Simulation summary

hexagonal titanium telluride (TiTe) (P-6m2, #187) by r²SCAN+D3(BJ)-ATM → calculated VBM–CBM gap 0.00 eV
Bi2InS4I (C2/m) by DFT (PBEsol) → a 12.51 angstrom, lattice parameter b 3.924 angstrom, length of lattice vector c 9.637 angstrom, mass density 6.175 g cm⁻³, mean nearest-neighbour distance 2.718 angstrom, interaxial angle β in the conventional cell 116.4 °
Al3SbO7 (R3m) by rSCAN → calculated direct band gap 2.925 eV
monoclinic hafnium platinum telluride (HfPtTe4) (P2/m, #10) by DFT-LDA → heat of formation -0.44 eV per atom
InSnSb (P63mc) by MACE-MPA-0 (machine-learned potential) → shear modulus (VRH average) 13.23 GPa, VRH Young's modulus 34.05 GPa, elastic stiffness constant C11 42.09 GPa, elastic stiffness constant C12 20.52 GPa, elastic stiffness constant C13 20.52 GPa, elastic stiffness constant C33 33.71 GPa
cubic WZn7 intermetallic (Fm-3m, #225) by HSE06 hybrid DFT → heat of formation 0.09 eV per atom
RuInO4 (P21/c), +3% biaxial strain in the (001) plane by PET-OMat-S (machine-learned potential) → strain energy per atom 15.34 meV per atom, average in-plane normal stress (+ tensile, − compressive) 6.508 GPa
tetragonal TiIrRhIn intermetallic (I-4m2, #119) by DFT (PBEsol) → V/N 15.3 Å^3/atom
Ti2Ru2CoCuAl2 (P-4m2) by r2SCAN meta-GGA → density of states N(E) averaged over approximately EF ± 0.2 eV 0.460 states/eV per atom, shear modulus (VRH average) 98.51 GPa, VRH Young's modulus 253.8 GPa, elastic stiffness constant C11 342.5 GPa, elastic stiffness constant C12 108.7 GPa, elastic stiffness constant C13 150.5 GPa
monoclinic Pd4Cu3Sn2 intermetallic (C2/m, #12), under biaxial strain of +2% in the (100) plane, other dimensions fixed by SevenNet-l3i5 (machine-learned potential) → strain energy per atom 10.07 meV per atom, average in-plane normal stress (+ tensile, − compressive) 4.964 GPa
MgCd2Sn2S5 (R-3m) by SevenNet-l3i5 (machine-learned potential) (remark: without LO-TO splitting) → highest phonon wavenumber at q = 0 (without LO–TO splitting) 263 cm-1
hexagonal Mg2RhAl intermetallic (P6_3/mmc, #194) by DFT (PBEsol) → bulk modulus K 88 GPa
monoclinic Mo3 S5 Ta1 Te3 (Pm, #6) by r²SCAN+D3(BJ) → V/N 21.0 Å^3/atom
triclinic As6 Ge3 Mg4 P2 Si1 (P1, #1), ε_[001] = -0.75%, uniaxial by HSE06 hybrid DFT → calculated direct band gap 1.949 eV
monoclinic As2 N2 Nb3 Ta1 (Cm, #8) by DFT (PBEsol) → V/N 13.8 Å^3/atom
NiIrPt4Al8 (P2/m) by DFT (PBEsol) (remark: without LO-TO splitting) → highest phonon wavenumber at q = 0 (without LO–TO splitting) 404 cm-1
trigonal lead bismuth oxide (PbBi2O6) (P-31m, #162) by HSE06 hybrid DFT → CBM effective mass 0.37 m₀
MnPd5As (P4/mmm), spins up-up-down by DFT-LDA (remark: doubtful) → E − E(FM start) 81.81 meV per Mn atom
orthorhombic S2 Te1 Y2 (Immm, #71) by v2-sregTM → calculated VBM–CBM gap 2.02 eV
monoclinic strontium gold oxide (SrAuO2) (C2/m, #12) by WC → V/N 15.6 Å^3/atom
orthorhombic indium gallium antimonide (In5GaSb6) (C222, #21) by HSE06 hybrid DFT → calculated direct band gap 0.271 eV
tetragonal sodium calcium iridium hydride (NaCaIrH6) (P4/nmm, #129), +0.8% biaxial strain parallel to (001) by DFT (PBEsol) → CBM effective mass 0.52 m₀
CoCuIn (I4mm) by WC → V/N 13.9 Å^3/atom
tetragonal yttrium manganese carbide (YMn2C2) (I4/mmm, #139), spin polarization neglected by PBEsol+SOC → density of states N(E) averaged over approximately EF ± 0.4 eV 0.892 states/eV per atom, ΔE vs. FM start 9.73 meV per Mn atom
trigonal Fe2Pt intermetallic (P-3m1, #164), P = 5 GPa by r²SCAN-L → density of states N(E) averaged over approximately EF ± 0.2 eV 1.091 states/eV per atom, near-EF spin polarization -74.97 %, largest local spin magnetic moment μ_spin 2.952 μB
trigonal ruthenium titanium oxide (RuTi2O6) (P312, #149), -0.75% biaxial strain parallel to (0001) by DFT (PBEsol) → total magnetic moment per atom 0.21 μB/atom
rhombohedral lithium tantalum oxide (LiTaO3) (R-3c, #167), applied [0001]–[1-100] shear of +4.5% by HSE06 hybrid DFT → calculated direct band gap 4.806 eV, strain energy per atom 8.447 meV per atom, shearing stress (τ) 5.655 GPa [experiment: unstrained LiTaO3 (R3c): smallest direct gap = 4.9 eV (298 K)]
orthorhombic lead palladium oxide (Pb2PdO3) (Immm, #71) by LAK → calculated VBM–CBM gap 0.00 eV
monoclinic palladium nickel germanide (Pd5NiGe4) (Pm, #6), ε_[100] = -0.75%, uniaxial by HSE12s → V/N 15.3 Å^3/atom
Rb2LiAgBr2Cl2 (Pmm2) by PET-OMat-S (machine-learned potential) (remark: without LO-TO splitting) → highest phonon wavenumber at q = 0 (without LO–TO splitting) 275 cm-1
monoclinic barium platinum phosphide (BaPtP6) (C2/m, #12) by vdW-DF (remark: without LO-TO splitting) → highest phonon wavenumber at q = 0 (without LO–TO splitting) 445 cm-1
zinc-blende BeTe, applied [110]–[001] shear of +6.75% by r2SCAN meta-GGA → calculated VBM–CBM gap 1.97 eV [experiment: unstrained BeTe (zinc blende, F-43m): band gap = 2.8 eV (300 K, indirect, optical reflection)]